formula  case  method  remark  maximum total electron ionization cross section σ_max [Å²]
gaseous GeMe3(SiH3)  name: trimethyl(silyl)germane  binary-encounter-Bethe (BEB) theory on Hartree-Fock orbitals with an ωB97M-V threshold  this method missed its lab check  16.7